First-principles data

Q: What does r2SCAN+rVV10 give for an inhibitor layer of benzotriazole (bound by benzotriazole + OH* → C6H4N3* + H2O) on a-Al2O3 with a surface OH coverage of 7.2 per nm² (1.11 nm² cell, 0.9 molecules per nm²) (remark: one patch of a glass that a learned potential made; the slab has a lower form)?
A: The mean d(N-Al) of the bonds to the surface is 1.99 Å, the mean qB of the largest adsorbed fragment of each molecule is -0.88 e and the change in cell dipole moment relative to the uninhibited surface, positive with the positive end outward is 0.23 e Å.